DFT-PBEsol gives ordered Fe<sub>2</sub>Se<sub>1.5</sub>S<sub>1.5</sub> (R32, no. 155) a formation enthalpy of -0.44 eV/atom.

PET-OMAD-S (machine-learned potential) gives MoSe<sub>8</sub>W<sub>2</sub>Zr (Pmm2, no. 25) (remark: doubtful: it includes the strain energy of another functional's geometry) a formation enthalpy of -0.73 eV/atom.

DFT (r2SCAN) predicts that Al<sub>3</sub>As<sub>5</sub>Ga<sub>2</sub>InP (Cm, no. 8) has a formation enthalpy of -0.53 eV/atom.

AM05 gives Al<sub>5</sub>As<sub>5</sub>In<sub>2</sub>P<sub>2</sub> (R3m, no. 160) (remark: doubtful: it includes the strain energy of another functional's geometry) a formation enthalpy of -0.36 eV/atom.

DFT-PBEsol predicts that BaIr2GaSn (P4/nmm) has a formation enthalpy of -0.42 eV/atom.

SOGGA gives Cu<sub>4</sub>S<sub>2</sub>SeTe (P1, no. 1) (remark: doubtful: it includes the strain energy of another functional's geometry) a formation enthalpy of -0.03 eV/atom.

DFT (r2SCAN) gives Cd<sub>2</sub>P<sub>3</sub>SbSn<sub>2</sub> (C2, no. 5) a formation enthalpy of -0.12 eV/atom.

MACE-MPA-0 (machine-learned potential) predicts that Ag<sub>3</sub>Cd<sub>2</sub>Pd<sub>4</sub> (Immm, no. 71) has a formation enthalpy of -0.19 eV/atom.

DFT (r2SCAN) predicts that C<sub>7</sub>NV<sub>8</sub>W<sub>4</sub>Zr<sub>4</sub> (Fmm2, no. 42) has a formation enthalpy of -0.45 eV/atom.

r2SCAN+rVV10 predicts that MoPt2Se2S3Te (P1) has a formation enthalpy of -0.40 eV/atom.

DFT-PBEsol predicts that Ru<sub>4</sub>Ta<sub>3</sub>Ti (Im-3m, no. 229) has a formation enthalpy of -0.39 eV/atom.

PET-OMat-S (machine-learned potential) gives zirconium dodecaboride (Fm-3m, no. 225) a formation enthalpy of -0.21 eV/atom.

rev-vdW-DF2 gives Nb<sub>6</sub>S<sub>16</sub>SnW (Pm, no. 6) a formation enthalpy of -1.00 eV/atom.

hybrid DFT (HSE06) predicts that AgCa<sub>5</sub> (C2/m, no. 12) (remark: doubtful: it includes the strain energy of another functional's geometry) has a formation enthalpy of -0.06 eV/atom.

rVV10 gives a 2D form of INU (P4/nmm, no. 129) (1 monolayer) a formation enthalpy of -1.55 eV/atom.

PET-OMat-S (machine-learned potential) predicts that Hf8InGa3C4 (Imm2) has a formation enthalpy of -0.77 eV/atom.

DFT-PBEsol gives TaTi<sub>4</sub>Tl<sub>3</sub> (Cmmm, no. 65) a formation enthalpy of 0.01 eV/atom.

SevenNet-l3i5 (machine-learned potential) predicts that F<sub>5</sub>HHfK<sub>2</sub> (Amm2, no. 38) has a formation enthalpy of -2.89 eV/atom.

DFT (LDA) predicts that Al<sub>4</sub>AsPSb<sub>2</sub> (P3m1, no. 156) (remark: doubtful: it includes the strain energy of another functional's geometry) has a formation enthalpy of -0.27 eV/atom.

DFT-PBEsol gives AgAuPd<sub>2</sub>Sn<sub>4</sub> (P-3m1, no. 164) a formation enthalpy of -0.34 eV/atom.

DFT (LDA) gives Co<sub>10</sub>IrNi<sub>3</sub> (P3m1, no. 156) (remark: doubtful: it includes the strain energy of another functional's geometry) a formation enthalpy of 0.06 eV/atom.

r2SCAN+rVV10 predicts that B<sub>3</sub>GaN<sub>3</sub>P (P3m1, no. 156) has a formation enthalpy of -0.46 eV/atom.

WC gives BeCd<sub>4</sub>MgS<sub>3</sub>Te<sub>3</sub> (Cm, no. 8) a formation enthalpy of -0.60 eV/atom.

DFT (LDA) gives ZnGa2Se2S2 (Pm) (remark: doubtful: it includes the strain energy of another functional's geometry) a formation enthalpy of -0.60 eV/atom.